Simulation summary

| crystal | system | theory | remark | segregation energy from a substitutional site in bulk RhAl (negative if bound) (most stable site) [eV] |
|---|---|---|---|---|
| Ru-for-Rh substitution at the Σ5 (310)[001] symmetric tilt grain boundary in RhAl of CsCl type | one solute atom per 0.84 nm² | PBEsol | not checked against measurements | 0.16 |